DFT results

Formula, Space group, System, Theory, Remark, low-frequency dielectric constant
ordered Sc₀.₄In₀.₆N, #44, -, DFT-PBEsol, doubtful, 12.8
KInS, P21/m, +3% biaxial strain in the (001) plane, DFT-r2SCAN, -, 13.1
BeZnCd₄Se₆, #8, -, DFT-r2SCAN, -, 9.7
Sr2ScAgO4, P4/mmm, -, DFT-PBEsol, -, 32.3